Simulation summary

We ran GW (G0W0 from r2SCAN) on Ag$_2$GeTeS$_2$ [Imm2] and found that its calculated bandgap is 1.15 eV. We ran r2SCAN + SOC on MoNiPt$_6$ [C2/m] and found that its orbital magnetic moment of molybdenum with spins along [4 0 −1] is 0.027 μB, its orbital magnetic moment of nickel with spins along [4 0 −1] is 0.049 μB, its orbital moment per Mo atom for M ∥ [0.54 0 1] is 0.017 μB and its orbital moment per Ni atom for M ∥ [0.54 0 1] is 0.023 μB. When Rb$_2$K$_3$IrO$_6$ [C2/m] is calculated with DFT-r2SCAN, the calculated energy gap including spin-orbit interaction is 0.26 eV. When Ba3Si4P6 [P21/m] is calculated with r2SCAN + SOC (remark: The undoped crystal's own electrons and holes change the coefficient by 10 μV/K or more up to 10¹⁹ per cm³ at 900 K, and the second set's often at heavier doping and lower temperature too. Those values hang on the gap, and on giving electrons and holes the same relaxation time. r2SCAN usually makes a gap too narrow. HSE06 gives these bands a gap of 1.08 eV), the intrinsic conductivity normalised by the relaxation time τ at room temperature is 2.3e-06 ×10¹⁸ per Ω m s.